Simulation summary

B2PN in P4/mmm was studied in MACE-MPA-0 (machine-learned potential) (remark: doubtful: the cell and its end members may not have kept one structure), where its E_mix (ref. BP and BN, both Fm-3m) equals 553.9 meV atom⁻¹.